DFT results

Crystal; Space group; Case; Functional; Remark; Result
Ru4RhNi; P3m1; (11-20) surface, 5.3 Å film; PET-OMat-S (machine-learned potential); -; E_surf 2.9 J/m²
V6MoAl; Amm2, orthorhombic; Si_Al, 1 of 4 replaced; r2SCAN; -; "unit-cell edge length a 4.216 Å; unit-cell parameter b 6.056 Å; c-axis lattice parameter 8.524 Å; average bond length at the dopant site (14 nearest neighbors) 2.763 Å; ΔV/V (per-atom volumes) -0.714 %"
MgZnO2; P-42_1m, tetragonal; V_O^{×} (next to 3 Mg and 1 Zn), 32-atom simulation cell, with respect to the elemental phases; r2SCAN+rVV10; -; E_f 5.9 eV
W2MoSe2Te4; P-6m2; neutral Se vacancy, 36-atom cell; rVV10; doubtful: the moment doesn't fit the electron count, so bands are partly filled on this k-mesh; computed HOMO-LUMO energy gap ΔEHL 0.000 eV